Calculated properties

Compound; Symmetry; System; Theory; Remark; Result; expt.
NiZnTi2O6; R3; -3% uniaxial strain along [1-100]; WC; doubtful; directional harmonic mean hole mass ⟨1/mh*⟩⁻¹ 4.707 m₀; -
In3Cu4ScO8; C2/m; (001)-plane biaxial strain: +0.8%; DFT-PBE; doubtful; directional harmonic mean hole mass ⟨1/mh*⟩⁻¹ 3.694 m₀; -
Ge3Si3N8; R3; -3% biaxial strain in the (0001) plane; DFT-PBE; doubtful; directional harmonic mean hole mass ⟨1/mh*⟩⁻¹ 1.284 m₀; -
4H-carborundum; -; (0001)-plane biaxial strain: -0.8%; GLLB-SC; -; directional harmonic mean hole mass ⟨1/mh*⟩⁻¹ 0.829 m₀; unstrained SiC (4H, P63mc): hole mass = 1 m_e (300 K)
Ag2TaNbO6; R-3; -; DFT-PBEsol; -; directional harmonic mean hole mass ⟨1/mh*⟩⁻¹ 1.839 m₀; -
ordered Ge0.5Si0.5O2; P6_3; (0001)-plane biaxial strain: -1%; DFT-PBE; -; "directional harmonic mean hole mass ⟨1/mh*⟩⁻¹ 2.158 m₀; strain-induced change in total energy 0.873 meV per atom; mean biaxial stress (tension positive) -0.728 GPa"; -
ordered Hf0.5Zr0.5O2; P2_1; (010)-plane biaxial strain: +3.6%; DFT-PBEsol; doubtful; directional harmonic mean hole mass ⟨1/mh*⟩⁻¹ 3.229 m₀; -
ordered K0.5Li0.5TaO3; Amm2; -; DFT-PBE; doubtful; directional harmonic mean hole mass ⟨1/mh*⟩⁻¹ 1.742 m₀; -
Sb2Hf2O7; Fd-3m; -; DFT-PBEsol; -; "directional harmonic mean hole mass ⟨1/mh*⟩⁻¹ 1.734 m₀; Hill shear modulus 76.98 GPa; isotropic Young's modulus in the Voigt–Reuss–Hill (VRH) scheme 199.6 GPa; stiffness matrix element C11 277.4 GPa; stiffness matrix element C12 106.1 GPa"; -
ordered Mg0.5Cd0.5Ga2O4; F-43m; [110] axis strained by +2%, remaining dimensions unchanged; AM05; doubtful; directional harmonic mean hole mass ⟨1/mh*⟩⁻¹ 2.748 m₀; -
ordered Cd0.25Zn0.75S; P3m1; [1-100] axis strained by +2.4%, remaining dimensions unchanged; DFT-PBEsol; -; "directional harmonic mean hole mass ⟨1/mh*⟩⁻¹ 0.456 m₀; strain-induced change in total energy 3.962 meV per atom; applied uniaxial stress (σ > 0 for tension) 2.549 GPa"; -
Sn3Pb2BaO9; P4/mmm; (001)-plane biaxial strain: +1%; DFT-PBEsol; doubtful; directional harmonic mean hole mass ⟨1/mh*⟩⁻¹ 1.346 m₀; -
ordered Na0.5Li0.5YS2; P1; P1 ordering; DFT-PBEsol; doubtful: it relaxed to a cell whose proportions differ from the given one's by over 8%; "directional harmonic mean hole mass ⟨1/mh*⟩⁻¹ 1.370 m₀; energy relative to the C2/m ordering 30.72 meV per atom"; -
cubic lanthanum aluminum oxide; Pm-3m; (111)-plane biaxial strain: +3%; DFT-PBEsol; -; "directional harmonic mean hole mass ⟨1/mh*⟩⁻¹ 0.883 m₀; strain-induced change in total energy 26.87 meV per atom; mean biaxial stress (tension positive) 12.57 GPa"; -
ZnScInO4; R3m; constrained to the InGaZnO4 lattice; DFT-PBEsol; -; directional harmonic mean hole mass ⟨1/mh*⟩⁻¹ 1.683 m₀; -
Pb3ZrSn2O9; Cmmm; -; DFT-PBEsol; doubtful; directional harmonic mean hole mass ⟨1/mh*⟩⁻¹ 1.743 m₀; -
cubic perovskite caesium magnesium fluoride; -; constrained to the RbMgF3 lattice; DFT-PBE; doubtful; directional harmonic mean hole mass ⟨1/mh*⟩⁻¹ 1.196 m₀; -
NbS2Cl2; C2/m; -1.6% uniaxial strain along [100]; DFT (LDA); doubtful; directional harmonic mean hole mass ⟨1/mh*⟩⁻¹ 1.902 m₀; -
ordered Sn1.5Si1.5N4; R3; -; rev-vdW-DF2; doubtful; directional harmonic mean hole mass ⟨1/mh*⟩⁻¹ 1.694 m₀; -
clinoenstatite (magnesium metasilicate); P2_1/c; [010], [001] shear strain component = +2.25%; DFT-PBE; -; "directional harmonic mean hole mass ⟨1/mh*⟩⁻¹ 6.761 m₀; strain-induced change in total energy 1.260 meV per atom; shear stress τ 1.656 GPa"; -
LiHNb2O6; R3; at 1.5 GPa; WC; -; directional harmonic mean hole mass ⟨1/mh*⟩⁻¹ 1.666 m₀; -
InYSc2O6; R3; under biaxial strain of +1.5% in the (0001) plane, other dimensions fixed; DFT (LDA); doubtful; directional harmonic mean hole mass ⟨1/mh*⟩⁻¹ 2.629 m₀; -
ScLiAs2O7; C2; [100] axis strained uniaxially by +1.2%; DFT-PBEsol; -; "directional harmonic mean hole mass ⟨1/mh*⟩⁻¹ 3.572 m₀; strain-induced change in total energy 0.459 meV per atom; applied uniaxial stress (σ > 0 for tension) 1.097 GPa"; -
defect chalcopyrite cadmium selenogallate; I-4; (001)-plane biaxial strain: -2%; DFT-PBEsol; -; "directional harmonic mean hole mass ⟨1/mh*⟩⁻¹ 0.256 m₀; strain-induced change in total energy 3.020 meV per atom; mean biaxial stress (tension positive) -0.906 GPa"; -